Crystal  Space group  Theory  Remark  Result
Al3P3N8  P4332  HSE  -  mean atomic volume 8 Å³ per atom
GaCoFeNb  F-43m, No. 216  r²SCAN  -  mean atomic volume 13 Å³ per atom
lanthanum gallate  P21/m, No. 11  r²SCAN  -  ΔH_f -2.9 eV per atom
Fe5Cu2Ag2NaSe10  I-4, No. 82  r2SCAN+U  -  magnetic moment 0.0 μB/atom
MoFeKO5  Pnna, No. 52  r²SCAN  -  ΔH_f -2.0 eV per atom
magnesium telluride (110)  F-43m, No. 216  r2SCAN+rVV10  -  specific surface energy 0.5 J/m2
Hf2NiSrO6  C2/m, No. 12  r2SCAN+U  -  ΔH_f -3.2 eV per atom
FeRuP3  Pmn21  r2SCAN+rVV10  -  density 6.29 g cm⁻³; energy above the convex hull of competing phases 21 meV per atom; atomisation energy per atom 5.04 eV per atom; N(E_F) 0.03 per eV per atom
népouite (nickel silicate hydroxide)  P31m, No. 157  r2SCAN+U  the magnetic order is undecided  magnetic moment 0.3 μB/atom
MoLaN3  C2/c, No. 15  GGA-PBEsol  -  mean atomic volume 16 Å³ per atom
Ni2GaAlS5  C2/m  r2SCAN+rVV10  -  highest magnetic moment on any atom 1.39 μ_B; saturation magnetization 0.04 T
Mo2NiO7  C2, No. 5  r2SCAN+U+rVV10  -  ΔH_f -1.7 eV per atom
TiCuO2  C2/m, No. 12  r2SCAN+U  -  mean atomic volume 12 Å³ per atom
TaAg2XeF11  C2/c, No. 15  r²SCAN  -  density 4.99 g cm⁻³; energy above the convex hull of competing phases 12 meV per atom; atomisation energy per atom 3.59 eV per atom
AlSc3N4  P3m1, No. 156  r²SCAN  -  mean atomic volume 11 Å³ per atom
NbV2C2  R-3m  PBEsol+DMFT at 600 K with a fixed double counting  -  magnetic-ion contribution to the states at the poorer edge of the DMFT gap (0 if there is no gap or a wide band sets it) 0.00 %